Simulation summary

r2SCAN predicts that IrPSe in Pmn21, #31 has a theoretical minimum direct band gap with spin-orbit coupling of 1.54 eV.